According to HSE06 on r²SCAN geometries, an In atom (neighbours O at 2.11, 2.13, 2.14, 2.17, 2.24 and 2.26 Å; nearest metal In at 2.98 Å; 3.39 Å from the defect) at interstitial H (charge 0; as H on metal; nearest metals Zn at 1.7 Å, Zn at 2.3 Å, Zn at 2.9 Å, Ga at 3.1 Å and In at 3.4 Å) in reduced-density amorphous InGaZnO4 (ρ = 5.24 g cm⁻³) (remark: a learned potential made the glass; this form is never the stable one in HSE06) has a s-channel spin population in the atom's projector augmented-wave sphere of -0.001 electrons, an α minus β p-electron population in the atom's PAW sphere of -0.001 electrons and a d component of the site-projected spin magnetisation (PAW sphere) of 0.000 electrons.